First-principles data

| crystal | symmetry | case | theory | remark | result |
|---|---|---|---|---|---|
| rutile TiO2 with 2 La for Ti and 1 O vacancy in 8 formula units | - | lowest arrangement found, (001) film at 0% biaxial strain, space group P1, the ideal rutile cell's axes a ≤ b, single domain at 0 K and fixed strain | r²SCAN+rVV10 with PBEsol's Born charges and ε∞ | this method missed its lab check; the rutile cell is partly reconstructed; undoped rutile TiO2 comes out much too soft | minimum eigenvalue of the total (electronic + ionic) dielectric tensor 13.7; principal static dielectric constant ε_2 (ε_1 ≤ ε_2 ≤ ε_3) 25.6; largest eigenvalue of the static dielectric tensor 32.0 |
| SiClCH3(ads) → CH3(ads) + SiCl(ads) on Cu(111) | - | - | rev-vdW-DF2 | - | stretched C-Si bond length in the TS geometry (bond breaking) 2.67 Å; imaginary frequency of the transition state (magnitude, rigid slab) 139 cm^-1; net Bader charge of the adsorbate at the transition state 0.09 e; ZPE(TS) − ZPE(reactant state) -0.03 eV |
| F_O in amorphous Ga-Zn oxide (Ga:Zn = 1:2) | - | on a fourfold-coordinated O site with Zn neighbors at 1.96, 1.97, 1.99 and 2.00 Å in the defect-free host | DD-PBE0 | a learned potential made the glass; not checked against measurements; one site in one model | ΔE for filling V_O with ½F2 (q = 0 → +1, E_F = E_CBM, negative if favorable) -3.70 eV; ΔE for filling V_O with ½F2 (q = +2 → +1, E_F = E_CBM, negative if favorable) -5.52 eV |
| monoclinic Hf0.5Zr0.5O2, space group P21/c, with Sc on 3.12% and P on 3.12% of cation sites | - | relaxed lattice parameters and positions (zero stress), one Hf15Zr15ScPO64 SQS, no configurational averaging | r2SCAN | - | mean static dielectric constant at fixed strain 19.1; lowest principal clamped static permittivity ε^S 16.2; intermediate principal static κ at fixed strain 19.8; ε_max^S (static, largest principal value) 21.2 |
| Ru(C2H4)F4(ads) → RuF4(ads) + C2H4(ads) on Ru(0001) | - | - | harmonic transition-state theory on optB88-vdW//rev-vdW-DF2 | the same calculation in rev-vdW-DF2 missed its lab check on barriers | log10 of the rate constant of the forward reaction in s⁻¹ at 200 °C 4.7; log10 of the rate constant of the forward reaction in s⁻¹ at 300 °C 6.1; log10 of the rate constant of the forward reaction in s⁻¹ at 400 °C 7.0; log10 of the site-normalized backward rate constant in s⁻¹ at unit coverages, 300 °C 4.3 |
| SbF3 (solid) | - | molecular crystal, space group Ama2, 2 formula units per primitive cell | r²SCAN+rVV10//rev-vdW-DF2 | the same calculation in rev-vdW-DF2 missed its lab check on differences between like compounds; melting and decomposition are ignored; the crystal's bond lengths may be wrong, to judge by measurements | log₁₀(P_sat/Pa) at 25 °C -6.9; log₁₀(P_sat/Pa) at 150 °C -0.7; log₁₀(P_sat/Pa) at 200 °C 0.9; log₁₀(P_sat/Pa) at 250 °C 2.1; temperature giving 1 Torr saturation vapor pressure over the solid 523 K |
| Pca2₁ Hf0.5Zr0.5O2 with 3.12% Zn on cation sites, compensated by vacancies on 1.56% of O sites | - | biaxially strained (-2%) (111) film, one Zr16Hf15ZnO63 special quasi-random supercell, monodomain state, direction 1 the long axis and direction 3 the polar axis, with P measured from fluorite | r2SCAN | not checked against measurements | piezoelectric stress constant e33 -1.65 C/m²; piezoelectric stress constant e31 -1.40 C/m²; piezoelectric stress constant e32 -1.74 C/m²; piezoelectric stress constant e15 -0.20 C/m²; piezoelectric stress constant e24 0.68 C/m² |
| a-SiO2 with free OH groups (restructured, HF uptake of 2.8 molecules nm⁻²) | - | periodic surface cell, 1.45 nm² in area | r²SCAN+rVV10 | a rebuilt layer, which a real surface needn't reach; from a provisional projection; one patch of a glass that a learned potential made | avg. ICOHP (Si–O back bonds, intact), before modification, surface Si binding 1 added F -8.78 eV; bond-averaged ICOHP for intact back bonds from surface Si with 1 added F to neighboring O, after modification -9.13 eV |
| amorphous HfO2 film surface with an areal OH density of 6.7/nm² | - | reaction O-H* + Hf(OtBu)4 → O-Hf(OtBu)3* + tBuOH (Hf(OtBu)4 = tetrakis(tert-butoxo)hafnium) at a full inhibitor layer of butanethiol (bound by BuSH + OH* → C4H9S* + H2O; 3.3 per nm²), 1.19 nm² of surface per supercell | HSE06-D3(BJ)//r²SCAN+rVV10 | not checked against measurements; a surface atom is drawn up, over an unknown barrier; an unconfirmed saddle; crowded by its periodic images; one patch of a glass that a learned potential made | E_TS − E_IS, with the adsorbed state as initial state (IS) 1.62 eV |
| gas-phase EI fragmentation pathway BBr2(SH) + e⁻ → BBr(SH) + Br⁺ + 2e⁻ | - | - | PBE0-D3(BJ)//ωB97X-D3(BJ) | not checked against measurements | thermochemical threshold at 0 K 15.93 eV |
| the gas-phase ion-pair formation e⁻ + RhO3 → RhO2⁺ + O⁻ + e⁻ | - | - | PBE0-D3(BJ)//ωB97X-D3(BJ) | not checked against measurements | thermochemical threshold at 0 K 11.69 eV |
| hexagonal La2O3 | P-3m1 | Y_La center, total magnetic moment 0 μB for q = 0 and 1 μB for q = -1 | DD-r²SCAN | from an extrapolated curve; such barriers missed their lab check, and real ones can be far lower | classical electron-capture energy barrier from the crossing of the configuration-coordinate curves, initial charge 0 0.08 eV; Marcus electron-capture barrier, q = 0 0.09 eV |
| a-InGaZnO4 (cooling rate 270 K/ps) | - | Ga atom (bonded to 4 O; 3.25 Å from the defect) at an O vacancy holding two H (charge 0; as two H on metals; the missing O was bonded to 1 In, 1 Ga and 2 Zn; nearest metals Ga at 1.8 Å, Zn at 2.0 Å, In at 2.2 Å, Zn at 2.3 Å and In at 3.6 Å) | r2SCAN | not checked against measurements; a learned potential made the glass; with the core hole its sign may differ | initial-state gallium 1s core-electron binding energy minus its mean value in the film without defects -0.02 eV; change in the atom's initial-state Ga 1s binding energy on introducing the defect 0.02 eV |
| SiC | P6_3mc | C vacancy at the C-core 90° Shockley partial in the basal plane, 4H polytype, Burgers vector 1/3⟨1-100⟩, line along ⟨11-20⟩, glide plane (0001), core structure: glide set, with the double-period reconstruction, one defect per 12.3 Å of line | HSE06 on r²SCAN geometries | not checked against measurements | thermodynamically stable defect charge state at the core, midgap Fermi level 0.00 e; stable q (bulk site, E_F − E_V = E_g/2) 2 e; Fermi level above the bulk VBM at which the defect at the core changes between charge states +2 and +1 0.63 eV; Fermi level above the bulk VBM at which the defect at the core changes between charge states +1 and 0 0.69 eV; Fermi level above the bulk VBM at which the defect at the core changes between charge states 0 and -2 2.49 eV; (+2/+1) transition level above the bulk valence band maximum for the defect in bulk material 1.67 eV |
| InAl$_7$N$_8$ | Cm | Er incorporated on the In sublattice, chemically ordered alloy | DD-RSH-CAM | a charge may not be stable; 4f levels left out | trap level E_t − E_v (2+/+) 0.02 eV; trap depth E_c − E_t (2+/+) 5.21 eV |
| Ge grain boundary diffusion along the Σ9 (221)[1-10] symmetric tilt boundary in fcc Al | - | - | PBEsol | the same calculation in r2SCAN missed its lab check | excess energy of Ge on a substitutional site over the most favorable Ge configuration there 0.00 eV; energy of substitutional Ge paired with an Al-site vacancy, relative to the lowest-energy Ge state there 0.50 eV; excess energy of interstitial or interstitialcy Ge over the most favorable Ge state there 0.44 eV |
| conversion of NO* to N* + O* on a δ-Ni2Si(100) slab terminated by its Ni layer (bulk axes b < a < c) | - | - | harmonic transition-state theory on r²SCAN+rVV10//rev-vdW-DF2 | the same calculation in rev-vdW-DF2 missed its lab check on barriers | log10 of the rate constant of the forward reaction in s⁻¹ at 200 °C 2.2; log10 of the rate constant of the forward reaction in s⁻¹ at 300 °C 3.9; log10 of the rate constant of the forward reaction in s⁻¹ at 400 °C 5.1; log10 of the site-normalized backward rate constant in s⁻¹ at unit coverages, 300 °C -10.0 |
| the gas-phase oxidative addition RhCl(PF3)2 + HCl → RhHCl2(PF3)2 | - | - | ωB97M-V//ωB97X-D3(BJ) | - | Eckart tunneling correction factor for the highest transition state at 100 °C 1; Eckart tunneling correction factor for the highest transition state at 200 °C 1; Eckart tunneling correction factor for the highest transition state at 300 °C 1; Eckart tunneling correction factor for the highest transition state at 400 °C 1 |
| gaseous ZnMeF | - | name: fluoro(methyl)zinc | r²SCAN-D4//ωB97X-D3(BJ) | not checked against measurements; the ion is at best metastable; a dipole-bound anion wouldn't show in this basis | EA_ad 0.04 eV |
| Si:Al (Fd-3m, [Al] = 7.7×10²⁰ cm⁻³, 1.56% of Si sites) | - | neutral dopants arranged periodically, fixed undoped r2SCAN cell, without spin-orbit interaction | LAK on r²SCAN geometries | not checked against measurements | valence-band shift ΔE_v relative to the undoped crystal, aligned at the host cores 0.132 eV; Bloch character retained by the valence band edge 93 %; VBM weight on Al 3.6 %; energy shift of the bottom of the conduction band on doping, with the cores of the host atoms lined up 0.056 eV; CBM spectral weight 99 %; fraction of the conduction band edge state on aluminum 0.9 % |
| NH2 on NH-precovered Ir(111) (7.8 NH/nm²) | - | slab area 1.03 × 10⁻¹⁴ cm² per cell | rev-vdW-DF2 | - | Bader charge on the adsorbate (net) -0.37 e; ΔΦ (after minus before adsorption) 0.14 eV; highest-frequency harmonic mode of the adsorbate 3385 cm^-1 |
| interstitial O in amorphous In-Ga-Zn oxide (In:Ga:Zn = 2:1:3) | - | mean over sites, Fermi level at the conduction band minimum, against ½O2 | HISS | a learned potential made the glass; not checked against measurements, and a related check on crystals missed | E^f (q = 0) 0.63 eV; E^f (q = -2) -1.59 eV |
| sapphire (Al2O3) | - | (H_i + Cl_O) complex, charge 0, atom: O with 3 Al at 1.83 to 1.92 Å, 2.7 Å from the defect | r2SCAN | - | ground-state Bader charge of O -1.65 e; shift in the QTAIM atomic charge of O from its value in the defect-free crystal 0.02 e |
| MoOF4···cyclo[CH2SiH2CH2SiH2] reactant complex leading to MoO(CH2SiH2CH2SiH2F)F3 in the gas phase | - | singlet; second reactant: a molecular model of a carbosilane ring of two Si; surface modeled: a low-k organosilicate | ωB97X-D3(BJ) | - | Si-F internuclear distance for the bond formed in going from reactants to products 3.09 Å; Mayer bond order of the Si–F bond formed in the reaction 0.00 |